DFT results

When a monoclinic Hf5C4N(100) slab (space group #12) (14.1 Å thick) is calculated with HISS (remark: doubtful: it includes the strain energy of another functional's geometry), the surface energy is 4.61 J/m².

When a nanosheet of orthorhombic SrThBr6 (space group #51) (number of layers: 2) is calculated with HISS, the ionization potential is 7.89 eV.